DFT results

[HSE06] AlSiCN (space group P3m1): calculated smallest valence-to-conduction band gap at the same k-point = 5.400 eV
[DD-RSH-CAM+SOC] As1 Ca1 La1 Te1 (space group R3m, rhombohedral): calculated smallest valence-to-conduction band gap at the same k-point = 1.927 eV
[RS-DDH] Hf1 La2 O6 Zn1 (space group R-3, rhombohedral), with the lattice vectors of La2ZnPtO6: calculated smallest valence-to-conduction band gap at the same k-point = 6.231 eV
[PBE0] Al3BAs4 (space group R3m): calculated smallest valence-to-conduction band gap at the same k-point = 1.883 eV
[evGW@r2SCAN] Ga1 In2 N6 Sc3 (space group P3m1, trigonal), under +2.25% shear between [1-100] and [0001]: calculated smallest valence-to-conduction band gap at the same k-point = 2.329 eV
[HSE06] Ga1 Lu3 N6 Y2 (space group P-6m2, hexagonal): calculated smallest valence-to-conduction band gap at the same k-point = 2.157 eV, hole effective mass (harmonic mean over directions) = 0.332 m_e
[HISS] Cs1 S2 Sc1 (space group P63/mmc, hexagonal), uniaxial [1-100] strain of -1.5%: calculated smallest valence-to-conduction band gap at the same k-point = 3.982 eV, E_strain = 1.483 meV/atom, uniaxial stress σ (positive in tension) = -1.238 GPa
[HSE06+D3] CdI2-type SiS2, uniaxial [11-20] strain of -0.5%: calculated smallest valence-to-conduction band gap at the same k-point = 2.923 eV, E_strain = 0.305 meV/atom, uniaxial stress σ (positive in tension) = -1.051 GPa
[HSE06] Au1 Bi1 Cs1 Rb1 (space group Ama2, orthorhombic): calculated smallest valence-to-conduction band gap at the same k-point = 1.274 eV, isotropic shear modulus μ (Hill approximation) = 4.68 GPa, E_Hill = 12.50 GPa, ν (Hill average) = 0.336, polycrystalline P-wave velocity = 1.772 km/s, aggregate shear-wave velocity VS = 0.881 km/s
[HSE06] Si2Ge3C (space group Imm2) (remark: doubtful): calculated smallest valence-to-conduction band gap at the same k-point = 0.640 eV
[DD-RSH-CAM] Na2PbSe2O8 (space group R-3m): calculated smallest valence-to-conduction band gap at the same k-point = 7.489 eV
[r2SCAN+rVV10] GaAl2BP4 (space group R3m): calculated smallest valence-to-conduction band gap at the same k-point = 1.214 eV